Computed values

Zn2Co3O8 (P-1) was studied in r²SCAN+U, where its calculated band-gap energy equals 1.07 eV.